With HSE, we obtain for a (10-10) film of BaSr2Au6 (about 7 Å thick ({11-20} on the underlying hexagonal axes)) (remark: doubtful) a WF of 3.35 eV. Calculations on the (100) surface of Zr2MoGe2 (P4/mbm) (6.8 Å film) with vdW-DF3-opt2 yield a DOS near E$_{F}$ (about ±0.2 eV) of 1.044 states/eV per atom.